Simulation summary

Calculations on Ge2Si3Se5 (space group #2) with r2SCAN+rVV10 yield a density of 4.17 g/cc, a formation energy with respect to competing phases of 35 meV/atom and a cohesive energy per atom of 3.95 eV/atom.
With r2SCAN, we obtain for Ca5P8 (space group C2/m) a density of 2.54 g/cc, a formation energy with respect to competing phases of -43 meV/atom and a cohesive energy per atom of 3.97 eV/atom.
When S (rhombic α, Fddd) is measured, the density is 2.07 g/cm³ (293 K). With r2SCAN+D4, we obtain for S (space group #13) a density of 2.14 g/cc.
With r2SCAN, we obtain for LuCuZnAs2 (space group P3m1) a density of 7.98 g/cc, a formation energy with respect to competing phases of 22 meV/atom and a cohesive energy per atom of 3.82 eV/atom.